Calculated properties

When ErFe3Ge2 (P63/mmc) is calculated with r²SCAN (remark: 4f levels left out), the computed band gap is 0.0 eV.
When Al2TeS2 (I41md) is calculated with r²SCAN, the density is 3.17 g/cm³, the energy above competing phases is -18 meV/atom and the cohesive energy is 4.11 eV/atom.